r2SCAN ΔSCF on r2SCAN+rVV10 geometries predicts that a Si atom (in a molecule with no bond to the surface; bonded to 2 H and 2 N) of intact adsorbed SiH2(NEt2)2 on OH-terminated α-cristobalite SiO₂(101) bearing 4.9 single Si–OH groups per square nanometer (θ = 0.61 nm⁻²) (remark: not checked against measurements) has a core-level Si 2p3/2 binding-energy shift (relative to Si bonded to 2 H and 2 N in gaseous SiH2(NEt2)2) of 0.47 eV, an initial-state part of the Si 2p3/2 shift (relative to Si bonded to 2 H and 2 N in gaseous SiH2(NEt2)2) of 1.17 eV and a final-state (screening) part of the Si 2p3/2 shift (relative to Si bonded to 2 H and 2 N in gaseous SiH2(NEt2)2) of -0.70 eV. r²SCAN predicts that substitutional Ag on the Ti site in amorphous Ti₄₇N₃₃O₂₀ (averaged over sites) (remark: a learned potential made the glass) has a net atomic charge of Ag from Bader analysis of 0.30 e, a volume of the Bader basin of Ag of 15.3 Å³, an Ag magnetic moment of 0.0 Bohr magnetons and a shortest interatomic distance from Ag of 2.17 Å. r2SCAN+rVV10 predicts that the reaction O-[C4H12NSi]* + MoCl5 → O-MoCl4* + [C4H12NSi]Cl at a full inhibitor layer of bis(dimethylamino)dimethylsilane (bound by SiMe2(NMe2)2 + H* → SiC4H12N* + C2H7N; 1.7 per nm²) on amorphous HfO₂ with 6.7×10¹⁴ OH/cm² (surface cell area 1.19 nm²) (remark: not checked against measurements; an unconfirmed saddle; one patch of a glass that a learned potential made; other bonds change too) has a TS energy relative to separated reactants of -0.17 eV and an energy barrier with respect to the adsorbed state of 0.62 eV. ωB97M-V//PBE0-D3(BJ) gives gaseous Ni(mmp)2 (mmp: 1-methoxy-2-methyl-2-propoxo) a spin multiplicity of the lowest-energy spin state of 3. rev-vdW-DF2 gives the reaction SiH3I* → SiH3* + I* on Si-terminated C54-TiSi2(111) precovered with 15.4 Si per nm² (1.36 nm² cell) (remark: this method missed its lab check on clean surfaces' barriers; the surface itself rearranges; the layer is metastable; the clean surface's value is doubtful) an ETS(covered) − ETS(clean), both relative to the gas phase of 0.00 eV. HSE06 gives an O vacancy with added NH near the interface of amorphous Al2O3 on amorphous InGaZnO4 (5.1 Å into the amorphous Al2O3 from interface 1) (remark: one site in one model; a metastable level; the glass itself may hold the carrier; the passivant doesn't stay bonded at the defect; this method missed its lab check) a defect level (+2/+1) above EV of a-InGaZnO₄ of 1.66 eV and a defect level (+1/0) above EV of a-InGaZnO₄ of 0.56 eV. ωB97M-V//ωB97X-D3(BJ) gives gaseous Zr(CF3)(OMe)3 (name: trimethoxo(trifluoromethyl)zirconium) a r_rms of the orbital vacated on vertical ionisation of 1.7 Å. LAK on r2SCAN geometries predicts that an O atom (bonded to 3 In and 1 Zn; 3.86 Å from the defect) at an O vacancy holding two H (charge +2; as one H on metal and a hydroxyl; the missing O was bonded to 4 In; nearest metals In at 2.0 Å, In at 2.3 Å, In at 2.4 Å, In at 2.7 Å and In at 3.6 Å) in non-crystalline In–Ga–Zn oxide with [In]:[Ga]:[Zn] = 2:1:1 (remark: such values missed their lab check; a learned potential made the glass) has a ¹⁷O quadrupole coupling C_Q (eQV_zz/h) of -1.98 MHz. r2SCAN + a Boltzmann size-effect model gives RuSb [Pnma] (averaged over orientations, single crystal with fully diffuse surfaces) (remark: not checked against measurements; its bulk resistivity comes from a calculation that missed its lab check) a resistivity at 295 K for a film thickness of 5 nm of 81.6 micro-ohm cm, a resistivity at 295 K for a film thickness of 10 nm of 74.4 micro-ohm cm, a resistivity at 295 K for a film thickness of 20 nm of 70.9 micro-ohm cm and a resistivity at 295 K for a film thickness of 50 nm of 69.0 micro-ohm cm. optB88-vdW//rev-vdW-DF2 predicts that N2 adsorbed on Si-terminated NiSi2(111) (remark: the same calculation in rev-vdW-DF2 missed its lab check) has an adsorption energy ΔE_ads (exothermic negative) of -0.13 eV and an E_f (vs. NH₃(g), H₂(g)) of 1.42 eV. r2SCAN+rVV10 predicts that RuO4 adsorbed on bare Cu(111) slab (surface cell area 0.88 nm²) has a ΔE_ads for the molecularly adsorbed state (negative = stable) of -3.62 eV. ωB97M-V//r2SCAN+rVV10 predicts that the reaction pyridine → C5H5N(H)* (in which the surface's O-H bond parts, with what it took from the surface in brackets) on amorphous Ta₂O₅ with 4.7×10¹⁴ OH/cm² (surface cell area 1.27 nm²) (remark: r2SCAN+rVV10 missed its lab check on barriers; from a constrained structure, not a true saddle; one patch of a glass that a learned potential made; the slab has a lower form) has an energy barrier with respect to the adsorbed state of 0.42 eV and a TS energy relative to separated reactants of -1.09 eV.